First-principles data

PBEsol+SOC gives Ag3 Ga1 in Pm-3m, #221 a formation energy of -0.02 eV/atom.
HSE06 gives Hg3 S1 Te3 Zn1 in R3m, #160 a formation energy of -0.35 eV/atom.
r2SCAN+rVV10 gives Al2 La1 Ni1 in Cmcm, #63 a formation energy of -0.60 eV/atom.
LDA gives In3 Sr1 in R-3m, #166 (remark: doubtful: it includes the strain energy of another functional's geometry) a formation energy of -0.31 eV/atom.
LDA gives Cd2 F1 N1 in I41/amd, #141 a formation energy of -0.63 eV/atom.
r2SCAN+D3(BJ) gives Al3 In1 N1 P3 in P3m1, #156 a formation energy of -0.55 eV/atom.
WC predicts that Ba1 Ga3 Sr2 in P-1, #2 has a formation energy of -0.44 eV/atom.
SCAN gives Be1 Li2 Si1 in F-43m, #216 a formation energy of -0.18 eV/atom.